DFT results

r2SCAN+rVV10//rev-vdW-DF2 run on MoOF4 on the (110) surface of molybdenum (remark: the same calculation in rev-vdW-DF2 missed its lab check) finished: adsorbate binding energy (negative = attractive) = -4.19 eV, reaction energy to form it from solid molybdenum and gaseous HF, H2O and H2 = -5.44 eV
HISS run on baddeleyite-type HfO2, S-on-O substitution, O site with 3 Hf ligands, mean bond length 2.08 Å, net spin moment 1 μB when the charge is +3 and 0 μB when it is +2 (remark: it has rearranged away from the named sites; one charge is never the lowest (negative U); such values missed their lab check) finished: emission FWHM at 0 K for electron capture in charge state +3 = 0.44 eV
ωB97X-D3(BJ) run on gas-phase protolysis Hf(N(CH3)2)4 + HCl → Hf(N(CH3)2)3Cl + HN(CH3)2 finished: ΔSr(T = 298 K, P = 1 bar) = 16.7 J/(mol K), change in zero-point energy on reaction = 17.7 kJ/mol
ωB97M-V//ωB97X-D3(BJ) run on reaction Ta(SH)4(g) + e⁻ → Ta(SH)3(g) + SH⁺(g) + 2e⁻ (remark: not checked against measurements; a ground state's spin is unsure) finished: 0 K thermochemical threshold energy = 14.05 eV
LDA run on a 5-layer stack of WS2 in AbA BcB CaC AcA BaB stacking, sites lettered from the bottom, anions in capitals (remark: not checked against measurements) finished: V_2 − V_1 (mean electrostatic potential at each layer's atoms, layers numbered from the bottom) = -66.7 mV, V_3 − V_2 (mean electrostatic potential at each layer's atoms, layers numbered from the bottom) = -78.4 mV, V_4 − V_3 (mean electrostatic potential at each layer's atoms, layers numbered from the bottom) = 0.1 mV, V_5 − V_4 (mean electrostatic potential at each layer's atoms, layers numbered from the bottom) = 66.5 mV
RPBE on rescaled r2SCAN geometries run on TiSi2 (#70), P at an interstitial site, P_Si plus the kicked-out Si atom, p_PH3 = p_H2 = 1 bar, competing compounds not considered (remark: not checked against measurements; a lower, broken-up form of the interstitial isn't counted) finished: log10 of the phosphorus solubility (atoms per host atom) at 100 °C = -30.5, log10 of the phosphorus solubility (atoms per host atom) at 400 °C = -16.2, log10 of the phosphorus solubility (atoms per host atom) at 800 °C = -9.5
rev-vdW-DF2 run on MoO(NH)(OH)Cl2* → MoO(OH)Cl2* + NH* on the Mo/N-terminated β-Mo2N(001) surface (remark: this method puts whole depositions too far uphill) finished: reaction energy at infinite separation of the adsorbed species = -0.82 eV
transition-state theory on rev-vdW-DF2//r2SCAN+rVV10 run on a-Ta2O5 with a surface OH coverage of 4.7 per nm², tricarbonyl(trimethylenemethane)ruthenium adsorbed on a full inhibitor layer of bis(dimethylamino)dimethylsilane (bound by SiMe2(NMe2)2 + H* → SiC4H12N* + C2H7N; 3.1 per nm²), 1.27 nm² surface unit cell, gas-phase pressure of 10 Pa (remark: not checked against measurements; one patch of a glass that a learned potential made; the slab has a lower form; with estimated vibrations) finished: log10 θeq of the intact molecule at 250 °C, neglecting reactions = -10.9